CO* → C* + O* on the Si-terminated (10-12) surface of TaSi2 / RPBE//rev-vdW-DF2 / activation barrier relative to the adsorbed reactant: 1.42 eV / E_TS relative to the gas-phase reactant: 0.39 eV
Hf0.5Zr0.5O2 + 6.25 at.% Cd (cation basis), orthorhombic Pbca, antipolar, with 3.12% of O sites empty to balance the dopant charge, stress-free, one quasi-random Hf15Zr15Cd2O62 cell / LDA (remark: not checked against measurements) / pseudocubic short-axis length: 4.961 angstrom / intermediate pseudocubic lattice constant: 5.051 angstrom / length of the longest pseudocubic cell edge: 5.203 angstrom
La-doped HfO2/SiO2 dielectric stack on the (001) surface of silicon, Si atom (bonded to 4 O at 1.59 to 1.62 Å; 1.7 Å into the amorphous SiO2 from the Si/SiO2 interface at the channel's upper face) in a stack / HSE06 ΔSCF (remark: atoms' shifts narrowly missed their lab check; one small model of the interface; the frozen core made Si's shifts 12% too large in test molecules; includes this model's interface dipole) / silicon 2p binding energy minus its average over the interior of the Si layer: 3.70 eV
clean Si(100)-p(2×2) with buckled dimers, SiH4 adsorbed, 1.18 nm² cell / HSE06-D3(BJ)//r²SCAN+rVV10 (remark: not checked against measurements) / molecular adsorption energy (negative if bound): -0.57 eV